DFT results

Within transition-state theory with Eckart tunneling on ωB97M-V//ωB97X-D3(BJ), the gas-phase abstraction Sc(MeCp)3 + H → Sc(cyclo[C(CH2)CHCHCHCH])(MeCp)2 + H2 (remark: not checked against measurements) is found to have a log₁₀ reaction probability per collision (100 °C, high-pressure limit) of -6.0, a log₁₀ reaction probability per collision (200 °C, high-pressure limit) of -5.3, a log₁₀ reaction probability per collision (300 °C, high-pressure limit) of -4.8 and a log₁₀ reaction probability per collision (400 °C, high-pressure limit) of -4.5.